DFT results

DFT-PBEsol run on Ga1 Sb1, thin film exposing the (110) face, with a thickness of about 13 Å finished: electron affinity (EA) = 4.16 eV
DFT-PBE run on monoclinic LiBO₂, point defect v_O⁰ (4-fold site), 32-atom cell, μ_i = μ_i(pure element) (remark: doubtful: it includes the strain energy of another functional's geometry) finished: defect formation energy = 6.45 eV
vdW-DF-C09 run on Ga3 S1 Se2 (No. 8), freestanding sheet, number of layers: 1 (remark: doubtful) finished: ionisation energy = 5.97 eV
DFT-PBE run on TiNbO4 (I-4m2), (100) surface, 5.9 Å film finished: electronic DOS in a window of about ±0.2 eV centered on the Fermi energy = 0.325 states/eV per atom, spin polarisation near the Fermi level = 29.61 %, max. atomic spin moment m_s = 0.184 Bohr magnetons
rev-vdW-DF2 run on Bi2 Te4 Zn1 (No. 166), freestanding sheet, number of layers: 1 finished: mean NN distance = 2.990 Å, separation of the outermost nuclei along the surface normal = 10.84 Å, lattice parameter a = 4.307 Å
r2SCAN+rVV10 run on Ga3 S2 Se1 (No. 12), freestanding sheet, number of layers: 1 finished: electron affinity (EA) = 3.70 eV
MACE-MPA-0+D3(BJ) (machine-learned potential) run on ordered InSe₀.₇₅S₀.₂₅ (No. 156), point defect v_Se⁰ (site 3 of 3), 32-atom cell, μ_i = μ_i(pure element) finished: defect formation energy = 2.47 eV
r2SCAN+rVV10 run on ordered Hf₀.₅Ti₀.₅S₀.₅Se₁.₅ (No. 156), point defect Sb_Se (site 3 of 3), 1 in every 12 substituted (remark: doubtful: it includes the strain energy of another functional's geometry) finished: substitutional energy = 2.17 eV
DFT-PBEsol run on Ti2C (Fd-3m), (001) surface, 6.4 Å film finished: surface formation energy = 2.16 J m⁻²
DFT-r2SCAN run on Cd1 O6 Sn5 (No. 25), freestanding sheet, 2L (remark: doubtful) finished: electron affinity (EA) = 3.25 eV
DFT-PBE run on Be2 Nb1 Si2 Y1 (No. 164), point defect Be_Si⁰, 24-atom cell, μ_i = μ_i(pure element) finished: defect formation energy = 1.09 eV
SevenNet-l3i5 (machine-learned potential) run on Al6AsP2Sb3 (Cm), Te substituting for As, 1 in 4 finished: substitutional energy = 0.18 eV
DFT (LDA) run on MnSe (P63/mmc), (10-10) surface, 6.5 Å film (remark: not the ground state) finished: electronic DOS in a window of about ±0.2 eV centered on the Fermi energy = 0.800 states/eV per atom, spin polarisation near the Fermi level = -1.32 %, max. atomic spin moment m_s = 3.540 Bohr magnetons
MACE-MPA-0 (machine-learned potential) run on xenotime-type LuPO₄, point defect Sr_Lu, 1 in every 6 substituted finished: substitutional energy = 4.34 eV
DFT (LDA) run on ordered Ge₀.₅Si₂.₅N₄ (No. 82), point defect Al_Si (site 2 of 2), dopant: Al, 20% finished: total spin magnetic moment of the cell = 1 Bohr magnetons, max. atomic spin moment m_s = 0.149 Bohr magnetons
PET-MAD-S 1.6+D3(BJ) (machine-learned potential) run on alpha-MgH₂(100) surface, 11.3 Å thick film finished: surface formation energy = 0.81 J m⁻²
DFT-PBE run on rutile IrO₂(100) surface, 9.0 Å thick film finished: electronic DOS in a window of about ±0.2 eV centered on the Fermi energy = 0.708 states/eV per atom
r2SCAN+D3(BJ) run on NaBa3N (P63/mmc) finished: electronic DOS in a window of about ±0.2 eV centered on the Fermi energy = 0.656 states/eV per atom
DFT-PBE run on MnVO4 (Cmmm), (100) surface, 12.7 Å film finished: electronic DOS in a window of about ±0.2 eV centered on the Fermi energy = 0.327 states/eV per atom, spin polarisation near the Fermi level = 77.04 %, max. atomic spin moment m_s = 2.691 Bohr magnetons
DFT-PBEsol run on C1 Ca1 F1 K1 O3(11-20) surface (No. 187), 5.1 Å thick film finished: surface formation energy = 0.45 J m⁻²
PBE+D3(BJ) run on S2 Se2 V1 W1 (No. 156), point defect Oᵢ⁰, calculated in a cell of 24 atoms (remark: doubtful) finished: electronic DOS in a window of about ±0.4 eV centered on the Fermi energy = 0.259 states/eV per atom, spin polarisation near the Fermi level = -3.26 %
DFT-PBE run on O5 Ta1 V1(010) surface (No. 11), 3.7 Å thick film finished: mean NN distance = 1.757 Å, slab thickness between the outermost nuclei = 2.194 Å, closest atom–atom distance = 1.619 Å
DFT-PBEsol run on ordered Hf₀.₅Ti₀.₅O₂(100) surface (No. 4), 14.6 Å thick film finished: mean NN distance = 1.960 Å, slab thickness between the outermost nuclei = 13.97 Å, closest atom–atom distance = 1.780 Å
PBE+D3(BJ) run on ordered Cd₀.₅Zn₀.₅S(11-20) surface (No. 160), 7.9 Å thick film (remark: doubtful: it includes the strain energy of another functional's geometry) finished: surface formation energy = 0.55 J m⁻²
DFT-PBEsol run on Pb1 Si7 (No. 160) finished: V/N = 22.0 Å3/atom
RPBE run on Cu1 Pt1, thin film exposing the (11-20) face, parent-cubic {110} orientation, thickness of about 10 Å, with replacement of the outermost copper by cobalt finished: magnetic moment per atom = 0.37 μB per atom
WC run on C1 In2 S1(11-20) surface (No. 160), 5.8 Å thick film finished: ionisation energy = 4.70 eV
DFT (LDA) run on Al12 W1(001) surface (No. 204), 11.3 Å thick film finished: electronic DOS in a window of about ±0.2 eV centered on the Fermi energy = 0.402 states/eV per atom
PET-OMAD-S (machine-learned potential) run on M'-YTaO₄(010) surface, 16.6 Å thick film finished: surface formation energy = 0.75 J m⁻²
MACE-MPA-0 (machine-learned potential) run on Ge1 Hf1 O4 (No. 186), point defect v_O⁰ (site 2 of 2), 36-atom cell, μ_i = μ_i(pure element) finished: defect formation energy = 4.52 eV
DFT-r2SCAN run on TiGeSi (Fdd2), (100) surface, 3.7 Å film finished: work function Φ = 3.95 eV
rSCAN run on β-SiC(110) surface, 9.3-Å-thick slab passivated with hydrogen finished: ionisation energy = 5.35 eV